First-principles data

According to PET-MAD, on a structure that it relaxed and DFT didn't, the (001) surface of Li5La2Ni2N4 [I4/mmm] has a MLIP adsorption energy E_ads of O at the MLIP-relaxed geometry of 0.75 eV.